With RPBE//r2SCAN+rVV10, we obtain for the reaction O-Ti(C5H5)(NMe2)2* + NH3 → O-Ti(C5H5)(NH2)(NMe2)* + HNMe2 (co-reactant's ligand exchange; following O-H* + TiCp(NMe2)3 → O-Ti(C5H5)(NMe2)2* + HNMe2; the grafted Ti is bonded to one O of the surface) on α-cristobalite SiO2(101) with 4.9 single silanols per nm² (1.63 nm² cell) (remark: not checked against measurements) an adsorption energy before reaction (negative if bound) of -0.34 eV, a reaction energy (from the separated reactants to the separated products) of -0.18 eV, a reaction energy (from the separated reactants to the separated products, at the best site found) of -0.46 eV, a reaction energy (from the separated reactants to the adsorbed products, before desorption) of 0.50 eV and a desorption energy of the gaseous product of -0.68 eV.